{"formula": "La6Rh3Ir", "sg": "P21/m", "xc": "r²SCAN+rVV10", "volume [Å³/atom]": 27.8}